Calculations on Rh(hfac)(CO)2* → Rh(CF3C(O)CC(CF3)O)(CO)2* + H* on Rh(211) with 5.6 O atoms nm⁻² preadsorbed (1.78 nm² cell, hfac: hexafluoroacetylacetonate) with harmonic transition-state theory on RPBE//rev-vdW-DF2 (remark: may be too fast, as any rise to the separated fragments isn't counted; the reactant is unbound in this method, so this means little) yield a log10 of the forward rate coefficient in s⁻¹ at 200 °C of -6.5, a log10 of the forward rate coefficient in s⁻¹ at 300 °C of -3.0 and a log10 of the forward rate coefficient in s⁻¹ at 400 °C of -0.6.